Computed values

| Formula | System | Theory | Remark | Result |
|---|---|---|---|---|
| amorphous HfO2 with 6.7 F per nm² | ligand transfer F* + SiCl(CH3)3 → Cl* + SiF(CH3)3, which hands Cl to a top Hf atom (originally bonded to 5 F and 1 O), 1.19 nm² cell | RPBE//r2SCAN+rVV10 | r2SCAN+rVV10 missed its lab check on barriers; a more strongly bound state lies off this path; one patch of a glass that a learned potential made; the barrier may be largely the molecule's release from another site; the surface is metastable, as it has a lower form | overall barrier (largest rise from any state to a later one, desorption included) 1.01 eV |
| inward transport of atomic phosphorus at the ScSi (010) facet terminated by scandium | axes c < a < b, 1.7 P atoms/nm², from its most stable site on the surface to that 2.15 to 4.3 Å deep | BEEF-vdW on rescaled rev-vdW-DF2 geometries | not checked against measurements; run without spin, though it may be magnetic; the saddle leads to a state with a displaced host atom | overall barrier (without zero-point energy) 3.91 eV |